DFT results

| Formula | Space group | System | Method | Result |
|---|---|---|---|---|
| Cs₃Rb₃Bi₂ | P3m1 | -0.8% biaxial strain in the (0001) plane | PBEsol | D(E) averaged from about 0.2 eV below to about 0.2 eV above EF 0.519 states/eV per atom; elastic strain energy 0.567 meV atom⁻¹; average in-plane stress (tensile positive) -0.204 GPa |
| NiPt₃Se₄ | Fmmm | - | AM05 | D(E) averaged from about 0.2 eV below to about 0.2 eV above EF 0.502 states/eV per atom |